InAl4Sb5 [Imm2, orthorhombic] by r2SCAN+rVV10 → bulk modulus 55 GPa
B3Se2S [C2/m, monoclinic] by hybrid DFT (HSE06) → magnetic moment 0.00 μB/atom